Computed values

Within r2SCAN meta-GGA, Mg3Hf5B8 in P-3m1 is found to have a bulk modulus B of 138 GPa. HfAg2SiO5 in No. 14 was studied in r²SCAN+rVV10, where its average volume per atom equals 12.9 Å³/atom. Within r2SCAN meta-GGA, the (010) surface of BaB4O7 in Pmn21 is found to have a surface energy per unit area of 0.77 J/m2. Hg3AgLi5Sb4 in No. 111 was studied in r²SCAN+rVV10, where its total magnetic moment per atom equals 0.00 μB/atom. YSr4CsAs4 in No. 8 (NM calculation) was studied in r2SCAN meta-GGA, where its E_f equals -1.21 eV per atom. Within r2SCAN meta-GGA, Fe5MnB3 in No. 12 is found to have an E_f of -0.20 eV per atom. Within r2SCAN meta-GGA, Sn2PtMg in No. 63 is found to have a total magnetic moment per atom of 0.00 μB/atom. Y2SrTe4 in No. 63 was studied in r²SCAN+rVV10, where its mass density equals 5.39 g/cm^3, its ΔE vs. competing phases equals 13 meV atom⁻¹ and its cohesive energy per atom equals 4.73 eV per atom. AuBiYEuO6 in No. 2 was studied in r2SCAN meta-GGA, where its average volume per atom equals 14.4 Å³/atom. Within r²SCAN+U, Mn3MgO4 in No. 186 is found to have a shear elastic modulus of 31 GPa and an elastic modulus of 87 GPa. Within r²SCAN+rVV10, ScNbSe4 in C2/m is found to have an average volume per atom of 23.1 Å³/atom. Within r2SCAN meta-GGA, BeLi2Cl4 in No. 82 is found to have a mass density of 1.89 g/cm^3, a ΔE vs. competing phases of 20 meV atom⁻¹ and a cohesive energy per atom of 3.62 eV per atom.